Calculated properties

r2SCAN+rVV10+SOC gives an adatom of H on free-standing monolayer WSe2 (2H) under 2% biaxial tension (remark: the same atoms are lower as another defect; such values missed their lab check) a (1+/0) CTL above the VBM of 0.57 eV, a donor ionization energy (1+/0) of 0.60 eV, a vacuum-aligned ε(+1/0) of -4.60 eV, an acceptor ionization energy (0/1−) of 1.29 eV, a (0/1−) CTL below the CBM of -0.13 eV and a vacuum-aligned ε(0/-1) of -3.87 eV. DD-RSH-CAM predicts that B on O's site in rhombohedral YOF (R-3m) (remark: the host's gap may be too wide) has a (3+/1+) CTL above the VBM of 5.67 eV, a (3+/1+) CTL below the CBM of 2.85 eV, a (1+/1−) CTL above the VBM of 5.86 eV, a (1+/1−) CTL below the CBM of 2.67 eV, a (1−/2−) CTL above the VBM of 6.36 eV and a (1−/2−) CTL below the CBM of 2.17 eV. r2SCAN+rVV10 with HSE06 band edges predicts that a titanium atom occupying a boron lattice site in h-boron nitride (remark: less sure for a partly filled d or f shell; the host's gap may be too narrow; this method missed its lab check) has a (1+/0) CTL above the VBM of 3.27 eV, a donor ionization energy (1+/0) of 2.25 eV, an acceptor ionization energy (0/1−) of 4.37 eV and a (0/1−) CTL below the CBM of 1.14 eV. G0W0 from r2SCAN + r2SCAN relaxation energies gives interstitial arsenic in Al₇BN₈ (Cm) (an ordered alloy) (remark: a lower state may be missing; an unsure finite-size correction; the host's gap may be too narrow; not converged with the cell's size; not checked against measurements) a (3+/2+) CTL above the VBM of 2.45 eV. dielectric-dependent range-separated hybrid r2SCAN gives Cl on Bi's site in free-standing monolayer BiOCl (remark: the same atoms are lower as another defect; such values missed their lab check) a (0/2−) CTL above the VBM of 2.14 eV, a (0/2−) CTL below the CBM of 2.79 eV and a vacuum-aligned ε(0/-2) of -6.66 eV. r2SCAN+rVV10+SOC gives Cl_S point defect in 1L Janus MoSSe (2H), free-standing (remark: such values missed their lab check) a (1+/0) CTL above the VBM of 1.08 eV, a donor ionization energy (1+/0) of 0.52 eV, a vacuum-aligned ε(+1/0) of -4.73 eV, an acceptor ionization energy (0/1−) of 1.80 eV, a (0/1−) CTL below the CBM of -0.20 eV and a vacuum-aligned ε(0/-1) of -4.01 eV. G0W0 from r2SCAN + r2SCAN relaxation energies predicts that a nitrogen atom occupying an oxygen lattice site in YAG (yttrium aluminium garnet) (Ia3̄d) (remark: a charge may not be stable; an unsure finite-size correction; the carriers may be the host's own; the host's gap may be too narrow; not converged with the cell's size; not checked against measurements) has a (5+/4+) CTL above the VBM of 0.33 eV. r2SCAN+rVV10 gives Se on Sn's site in free-standing monolayer SnSe (puckered) (remark: a shallow level, mostly set by the cell's size; depends on the cell's size; the same atoms are lower as another defect; one charge is never the lowest in HSE06 (negative U); an unsure charge correction; such values missed their lab check) a (1−/2−) CTL above the VBM of 0.54 eV, a (1−/2−) CTL below the CBM of 0.85 eV and a vacuum-aligned ε(-1/-2) of -4.12 eV.